DFT results

## α-cristobalite SiO2(101) with 4.9 Si-CH3 per nm², etch step (*O)3Si(CH3) + HF(g) + H2O(g) → (*O)2SiF(CH3) + *OH + H2O(g) (HF breaking the Si-O back bond, with H2O as the proton's relay), 1.63 nm² cell
RPBE//r2SCAN+rVV10 results
remark: not checked against measurements
ΔE_ads of the co-adsorbed reactant pair (negative if favorable): -0.18 eV
ΔE_rxn with reactants and products at infinite separation: 1.20 eV
energy of reaction for the most favourable site examined, with reactants and products at infinite separation: -0.05 eV
reaction energy ΔE_r (free reactants to adsorbed products, desorption excluded): 1.35 eV